DFT results

cubic Hf3 Sn1 in Pm-3n, No. 223
functional: GGA-PBEsol
lowest zone-centre optic mode frequency (negative when imaginary): 71.92 1/cm

monoclinic Ge3 S5 Se1 in Cm, No. 8, +1% (001) biaxial strain
functional: rVV10
lowest zone-centre optic mode frequency (negative when imaginary): 61.69 1/cm

rhombohedral ordered Sn0.25Ge0.75S0.5Se0.5 in R3m, No. 160, -1.5% (0001) biaxial strain
functional: PET-OMat-S (machine-learned potential)
lowest zone-centre optic mode frequency (negative when imaginary): 38.62 1/cm

monoclinic Cd1 Ga4 in C2/m, No. 12
functional: GGA-PBEsol
lowest zone-centre optic mode frequency (negative when imaginary): 35.66 1/cm

GaAl2N3 in P63mc, -0.5% biaxial strain in the (0001) plane
functional: GGA-PBEsol
lowest zone-centre optic mode frequency (negative when imaginary): 86.41 1/cm
average lattice thermal conductivity at room temperature: 155.6 W m⁻¹ K⁻¹
κ_lat ⊥ c at room temperature: 188.0 W m⁻¹ K⁻¹
lattice thermal conductivity in the c direction at room temperature: 90.75 W m⁻¹ K⁻¹
Tr(κL)/3 at room temperature with zero isotopic mass variance: 163.3 W m⁻¹ K⁻¹

tetragonal K1 Sb1 Sr1 in P4/nmm, No. 129
functional: GGA-PBEsol
lowest zone-centre optic mode frequency (negative when imaginary): 25.45 1/cm
E_onset (α = 10 μm⁻¹): 1.842 eV
optical reflectivity at a wavelength of 589 nm: 32.26 %
refractive index at 589 nm: 3.475
optical constant k at λ = 589 nm: 0.702
refractive index at 193 nm: 1.012

NaRhSe2 in R-3m, on the lattice of NaRhS2
functional: DFT-LDA
lowest zone-centre optic mode frequency (negative when imaginary): 187.9 1/cm

rhombohedral C6 Si5 Ti1 in R3, No. 146
functional: r²SCAN
lowest zone-centre optic mode frequency (negative when imaginary): 214.6 1/cm
⟨ε∞⟩: 8.268
polarization-averaged long-wavelength refractive index: 2.875
birefringence Δn (ne − no): 0.079

BiSeCl in P63mc, on the lattice of BiSeBr
functional: r2SCAN+D3(BJ)
lowest zone-centre optic mode frequency (negative when imaginary): 13.19 1/cm

tetragonal Ag5 Mg1 Sr1 in I-4m2, No. 119
functional: r²SCAN
lowest zone-centre optic mode frequency (negative when imaginary): 64.96 1/cm

monoclinic ordered Cd0.75Hg0.25Se0.5S0.25Te0.25 in Cm, No. 8
functional: GGA-PBEsol
lowest zone-centre optic mode frequency (negative when imaginary): 19.54 1/cm

hexagonal K1 Na2 in P63/mmc, No. 194
functional: GGA-PBEsol
lowest zone-centre optic mode frequency (negative when imaginary): 44.69 1/cm

cubic Be1 Cd3 S4 in P-43m, No. 215, -0.5% (001) biaxial strain
functional: r²SCAN
lowest zone-centre optic mode frequency (negative when imaginary): 55.99 1/cm
⟨ε∞⟩: 5.428
polarization-averaged long-wavelength refractive index: 2.330
birefringence Δn (ne − no): 0.007

cubic BAs, +3% [001] uniaxial strain
functional: PET-MAD-S 1.6 (machine-learned potential)
lowest zone-centre optic mode frequency (negative when imaginary): 661.0 1/cm

tetragonal Mo1 Se4 Sr1 in I41/a, No. 88
functional: GGA-PBEsol
lowest zone-centre optic mode frequency (negative when imaginary): -28.21 1/cm

monoclinic Cd1 Cu2 Se1 Si1 Te3 in Cm, No. 8
functional: GGA-PBEsol
lowest zone-centre optic mode frequency (negative when imaginary): 41.85 1/cm

Mg3N2 in P63/mmc, +2% biaxial strain in the (0001) plane
functional: GGA-PBEsol
lowest zone-centre optic mode frequency (negative when imaginary): 140.0 1/cm
average lattice thermal conductivity at room temperature: 7.801 W m⁻¹ K⁻¹
κ_lat ⊥ c at room temperature: 6.242 W m⁻¹ K⁻¹
Tr(κL)/3 at room temperature with zero isotopic mass variance: 7.906 W m⁻¹ K⁻¹

rhombohedral O2 Sr1 Tl2 in R-3m, No. 166
functional: r2SCAN+D3(BJ)
lowest zone-centre optic mode frequency (negative when imaginary): 34.75 1/cm
average lattice thermal conductivity at room temperature: 2.651 W m⁻¹ K⁻¹
κ_lat ⊥ c at room temperature: 3.588 W m⁻¹ K⁻¹
Tr(κL)/3 at room temperature with zero isotopic mass variance: 2.658 W m⁻¹ K⁻¹

trigonal N3 Nb1 V1 Zr1 in P3m1, No. 156
functional: HSE
lowest zone-centre optic mode frequency (negative when imaginary): 119.2 1/cm

rhombohedral Ag1 Pd4 in R-3m, No. 166
functional: PET-OMat-S (machine-learned potential)
lowest zone-centre optic mode frequency (negative when imaginary): 47.26 1/cm

rhombohedral Ba1 P2 Ta1 in R-3m, No. 166
functional: GGA-PBEsol
lowest zone-centre optic mode frequency (negative when imaginary): 80.78 1/cm

cubic Ba1 Ca1 O6 Ra1 S1 in F-43m, No. 216
functional: r2SCAN+D3(BJ)
lowest zone-centre optic mode frequency (negative when imaginary): 120.3 1/cm
⟨ε∞⟩: 3.906
polarization-averaged long-wavelength refractive index: 1.976
birefringence Δn (ne − no): 0.000

tetradymite-type Bi2Se2Te, (0001)-plane biaxial strain: +1.5%, cell clamped out of plane
functional: DFT-LDA
lowest zone-centre optic mode frequency (negative when imaginary): 43.66 1/cm

tetragonal ordered CuIn0.5Al0.5Se2 in I-4, No. 82, +1.5% (001) biaxial strain
functional: SevenNet-l3i5+D3(BJ) (machine-learned potential)
lowest zone-centre optic mode frequency (negative when imaginary): 50.18 1/cm